First-principles data

At the r²SCAN on HSE06 geometries level, B incorporated on the Si sublattice adjacent to C incorporated on the O sublattice in alpha-quartz SiO2 (No. 154) (charge -1, spin 1, about C1 symmetry, nucleus: O with 1 B at 1.47 Å and 1 Si at 1.58 Å, 2.53 Å from the atom with the most spin) (remark: in a test radical the isotropic part was over 25% off the all-electron value) shows a ¹⁷O isotropic hyperfine coupling constant of -2.36 MHz and an anisotropic ¹⁷O hyperfine coupling constant b (A∥ = a + 2b) of -2.27 MHz. According to rev-vdW-DF2, a single Zn dopant replacing a host atom 1.2 Å under the Rh(110) surface has a Zn height above the topmost atoms of the clean surface of -1.18 Å, a Δr(Zn) relative to the lattice site of 0.03 Å, a minimum Zn–Rh interatomic distance of 2.61 Å, a q_Bader(Zn) of 0.45 e and a largest atomic displacement in the host lattice of 0.02 Å. At the HSE level, an O atom (bonded to 2 Al at 1.71 to 1.72 Å with an angle of 141°; 5.7 Å from the defect's centre; 1.5 Å into the amorphous Al2O3 from the interface at the N face (000-1) of Al0.25Ga0.75N) at an O vacancy (charge 0; 2.9 Å into the amorphous Al2O3 from the interface at the N face (000-1) of Al0.25Ga0.75N) in a stack of Al2O3 layer on the (0001) surface of Al0.25Ga0.75N (remark: one small model of the interface; the glass has partly ordered) shows a q_O (IAO, ground state) of -0.95 e. According to LAK on r²SCAN geometries, 3C-SiC:N (F-43m, [N] = 3.0×10²¹ cm⁻³, 6.25% of C sites) (periodic array of neutral dopants, at the undoped r2SCAN lattice, no spin-orbit coupling) (remark: the same calculation in HSE06 missed its lab check) has a m*_opt (undoped host, rigid bands, same electron concentration) of 0.419 m_0 and an unscreened Drude plasma frequency of the pure host with equivalent rigid-band electron doping of 3.15 eV. According to PW6B95-D3(BJ)//ωB97X-D3(BJ), an intermediate of the gas-phase oxidative addition Ru(chd)(CO)2 + H2 → RuH2(chd)(CO)2 (singlet, with both the old and the new bonds; chd: 1,3-cyclohexadiene) (remark: not checked against measurements) has a relative enthalpy at 298 K (vs. separated reactants) of -60.5 kJ/mol. At the PBEsol + Boltzmann transport with a constant mean free path level, BaTaSe3 (No. 194) (r2SCAN structure) (remark: the same calculation in r2SCAN missed its lab check; without dispersion, so weakly bound layers or chains may lie too far apart; so anisotropic that a polycrystal's value can lie far from the mean) shows an apparent carrier concentration from the magnitude of the mean Hall coefficient at 295 K of 0.390 ×10²² cm⁻³ and a 295 K Hall mobility per nm of MFP of 3.74 cm2/V·s. According to r²SCAN, Ru incorporated on the Ni sublattice in NiSi (No. 62) (remark: not checked against measurements) has a defect formation energy of dissolved Ru, chemical potentials fixed by bulk Ru and bulk Ni of -0.18 eV. According to HSE, a Ca interstitial defect in c-Si (in its lowest form at each charge) (remark: the spin is unsure; it may have changed its form; a charge isn't stable at this strain) has a formation energy relative to the unstrained crystal at +2% biaxial strain in the (001) plane, most stable orientation, defect charge 0 of -474 meV. At the PBE0-D3(BJ)/SMD//B3LYP-D4 level, the reaction of [BF2(OH)2]⁻ with H2O in water to give [BF(OH)3]⁻ and HF (undissociated molecules at 1 mol/L in pure water, no explicit solvent) (remark: ωB97M-V favors borates' fluorination far too much, to judge by measurements; the continuum hydrates HF too weakly) shows a ΔG at 25 °C of 53.8 kJ/mol. At the scalar-relativistic PBE0 level, a free pair of neutral barium and thallium atoms (lowest electronic state found, relative to the separate atoms) (remark: not checked against measurements; lacks spin-orbit coupling, which matters here) shows an E_int at R = 1.2 Å of 161.5 eV, an E_int at R = 1.3 Å of 108.9 eV, an E_int at R = 1.4 Å of 74.81 eV, an E_int at R = 1.5 Å of 52.04 eV, an E_int at R = 1.6 Å of 36.52 eV and an E_int at R = 1.8 Å of 18.24 eV. According to HSE06 ΔSCF on r²SCAN geometries, an O atom (neighbours Ga at 1.87 Å (which has 4 O), Zn at 1.92 Å (4 O), In at 2.10 Å (5 O), Zn at 2.31 Å (4 O)) in amorphous In-Ga-Zn oxide (In:Ga:Zn = 3:1:1) (defect-free, quenched sample 3) (remark: not checked against measurements; a learned potential made the glass) has an O 1s chemical shift in binding energy, referenced to the average of all O sites in the defect-free film of 0.66 eV. At the optB88-vdW//rev-vdW-DF2 level, COH adsorbed on RhAl(110) exposing both Al and Rh atoms (remark: the same calculation in rev-vdW-DF2 missed its lab check) shows a formation energy w.r.t. CH4(g) + H2O(g) + H2(g) of 1.94 eV. At the RPBE on r²SCAN geometries level, Rh on Mo's site at the coherent twin boundary on (112) in Mo (Im-3m) (remark: not checked against measurements) shows a segregation energy at the site closest to the fault plane (negative = bound) of -0.476 eV and a ΔE_seg (most favorable site near the fault, negative = segregation favored) of -0.528 eV. At the RPBE//r²SCAN+rVV10 level, the reaction H(g) → H(surface) on Ni(110) + 23.6 H/nm² (adsorbed on the bare surface) (0.68 nm² cell) (remark: r2SCAN+rVV10 missed its lab check; its electronic state is in doubt) shows a mean reaction energy between zero coverage and this coverage of -2.48 eV. At the HSE level, a vacancy of Mg next to a vacancy of Mg in MgO (Fm-3m) (charge -2, spin 1, about D2h symmetry, nucleus: O with 5 Mg at 2.01 to 2.06 Å, 3.16 Å from the atom with the most spin, mean of 4 alike) shows a ¹⁷O principal hyperfine coupling constant (smallest in magnitude) of -0.37 MHz, a ¹⁷O principal hyperfine coupling constant (middle by magnitude) of 0.61 MHz, an oxygen-17 hyperfine interaction tensor eigenvalue farthest from zero of -5.70 MHz and a core-polarisation term of the isotropic ¹⁷O HFCC of 1.84 MHz. According to scalar-relativistic PBE0, a free pair of neutral iron and iodine atoms (lowest electronic state found, relative to the separate atoms) (remark: not checked against measurements) has an E_int at R = 2.2 Å of -2.244 eV. According to rev-vdW-DF2, Nb3I8 (No. 166) (remark: not checked against measurements; open d shells are described poorly without a U) has a harmonic ΔG of formation from Nb(s) + I2(g) at 200 °C and 1 bar I2 of -0.511 eV atom⁻¹, a harmonic ΔG of formation from Nb(s) + I2(g) at 300 °C and 1 bar I2 of -0.449 eV atom⁻¹ and a harmonic ΔG of formation from Nb(s) + I2(g) at 400 °C and 1 bar I2 of -0.386 eV atom⁻¹. At the ωB97X-D3(BJ) level, the encounter complex for gas-phase conversion of NiCl2 and Si2H6 into NiHCl and SiH3SiH2Cl by ligand exchange (triplet) shows a sum of atomic spin populations over the first reactant of 1.86. At the rev-vdW-DF2 with HSE06 band edges level, C on O's site in rutile SnO2 (P42/mnm) (with the pure elements as reservoirs) (remark: an unsure finite-size correction; not checked against measurements) shows a formation energy (E_F = E_g/2) of 3.66 eV and a favoured charge state with the Fermi energy at the middle of the band gap of 4 e. According to r²SCAN+rVV10, the reaction Hf-O + H2O → Hf-OH + H-O of one molecule with one Hf-O bond in amorphous HfSiO4 (at one 2.24 Å bond picked as typical, with the attacked Hf bonded to 6 O, and the leaving O to 1 Si and 2 Hf at angles of 104° and 127° to the bond, at the transition state) (remark: a learned potential made the glass; other bonds change too; the attacked bond doesn't fully break) has a q_Bader(attacked Hf) of 2.66 e, an AIM charge on the departing oxygen atom of -1.50 e, a Bader effective charge of the O atom originating from the molecule of -1.32 e and a net Bader charge on the transferring H of 0.66 e. At the GGA-PBEsol level, RuAl6 (No. 63) (r2SCAN structure, axes b < a < c) shows a (ρ₀λ)_a, constant mean free path of 62.9 ×10⁻¹⁶ Ω m², a product of bulk resistivity and electron mean free path for current along b, with constant mean free path of 16.7 ×10⁻¹⁶ Ω m², a resistivity–mean free path product for transport along c, constant-λ approximation of 20.9 ×10⁻¹⁶ Ω m² and a resistivity × mean free path (constant MFP, based on direction-averaged conductivity) of 24.2 ×10⁻¹⁶ Ω m². At the r²SCAN+rVV10 level, a free-standing (-111) film of 3 cation layers cut from monoclinic (P21/c) Hf0.5Zr0.5O2 (Hf and Zr in alternate planes, with 4 × (O replaced by 2 F) on each face per 44 Å² cell) (remark: not checked against measurements) shows an effective coordination number (ECoN) of cation layer 1, counted from the surface (average of the two surfaces) of 6.6 and an effective coordination number (ECoN) of cation layer 2, counted from the surface (average of the two surfaces) of 6.7. According to rev-vdW-DF2, atomic Si adlayer on Ru(10-11) (0.93 nm² cell) has a Φ(θ = 1.1 nm⁻²) of 5.16 eV, a q_Bader per adsorbate (average, 1.1 nm⁻²) of 0.39 e, a Φ(θ = 4.3 nm⁻²) of 5.05 eV, a q_Bader per adsorbate (average, 4.3 nm⁻²) of 0.38 e, a Φ(θ = 7.6 nm⁻²) of 4.98 eV and a q_Bader per adsorbate (average, 7.6 nm⁻²) of 0.35 e. At the r²SCAN level, an O atom (bonded to 3 Ga; 3.81 Å from the defect) (the higher in coupling of 2 such) at interstitial H (charge +1; as a hydroxyl; nearest metals Ga at 2.3 Å, Ga at 2.4 Å, Ga at 2.5 Å, Ga at 2.7 Å and Ga at 3.1 Å) in amorphous form of Ga2O3 (remark: such values missed their lab check; a learned potential made the glass) shows a ¹⁷O quadrupolar coupling constant C_Q of 5.71 MHz and an electric-field-gradient (EFG) asymmetry η of 0.09.